First-principles data

## 4H-silicon carbide, F$_\text{i}$, 4H polytype, charge -1, C3v symmetry
RPBE at r2SCAN's lattice results
remark: further local modes may be missing
mean F–Si distance (defect F to 3 Si neighbours): 1.881 Å